borosilicate glass with an atomic ratio B:Si = 4:15 (modeled as Si30B8O72), reaction B-O + H2 → B-H + H-O of one molecule with one B-O bond, unreacted molecule beside a typical bond of length 1.36 Å, where the B under attack has 3 O neighbors and the departing O has 1 B and 1 Si, at 149° to the bond
functional: r²SCAN+rVV10
remark: the glass is a bond-switching model
distance from the attacked B to the leaving O: 1.36 Å
distance from the attacked B to the molecule's attacking H: 3.24 Å
distance from the molecule's attacking H to the transferred H: 0.74 Å
distance from the leaving O to the transferred H: 2.79 Å